First-principles data

amorphous gallium zinc oxide with an atomic Ga:Zn ratio of 1:2, Ga atom (bonded to 4 O; 3.47 Å from the defect) at an O vacancy (charge 0; the missing O was bonded to 2 Ga and 1 Zn; nearest metals Zn at 1.5 Å, Ga at 1.9 Å, Ga at 2.4 Å, Ga at 2.9 Å and Zn at 3.2 Å)
functional: r2SCAN
remark: not checked against measurements; a learned potential made the glass; includes a lasting rearrangement of the glass; with the core hole its sign may differ
ΔE_B(Ga 1s, initial state) with respect to the pristine-film Ga average: 0.08 eV
change in the atom's initial-state Ga 1s binding energy on introducing the defect: 0.12 eV

a shorted capacitor of tetragonal (P4mm) PbZr0.5Ti0.5O3 (001) between Pd(001) electrodes, 17 cation planes thick, ending in (Zr,Ti)O2, ordered alloy, fcc Pd strained to fit the film, abrupt single-domain model
functional: r2SCAN+rVV10
remark: not checked against measurements; sensitive to spin
dielectric displacement at the film centre: 74.7 μC/cm2

one S atom on free-standing graphene with a four-atom hole (one C and its three neighbours)
functional: HSE06-D3(BJ) on r2SCAN+rVV10 geometries
remark: r2SCAN+rVV10 missed the one such barrier measured; bonds of the sheet break open; only between two bound sites, not for getting free; leaving the opening costs more; partly strain, at r2SCAN+rVV10's lattice constant
activation energy for crossing the sheet from the site where it lands: 0.05 eV

GaN, Be incorporated on the Ga sublattice paired with interstitial F, in its lowest form at each charge
functional: HSE06
remark: not checked against measurements
Fermi level above E_V at which the stable charge state changes between 0 and -1, for a hydrostatic volume change of -1.5%: 1.694 eV
Fermi level above E_V at which the stable charge state changes between 0 and -1, for a hydrostatic volume change of +1.5%: 1.642 eV
CTL (0/-1) referenced to the valence band edge, -2% in-plane biaxial strain on (001): 1.139 eV
Fermi level above E_V at which the stable charge state changes between 0 and -1, for the lowest-energy defect orientation at -1% strain under uniaxial stress along [100]: 1.626 eV
Fermi level above E_V at which the stable charge state changes between 0 and -1, for the lowest-energy defect orientation at +1% strain under uniaxial stress along [100]: 1.746 eV